Compound & Space group & Case & Theory & Result \\
\hline
AuPd & I41/amd & on the lattice of AuCu & r²SCAN+D3(BJ)-ATM & density of states within about 0.2 eV of the Fermi energy 0.490 states/eV per atom; Fermi-surface average of v$_F$ 5.060 10⁵ m/s \\
V$_2$Zr$_2$CN & P2/m & - & HSEsol & density of states within about 0.2 eV of the Fermi energy 0.423 states/eV per atom \\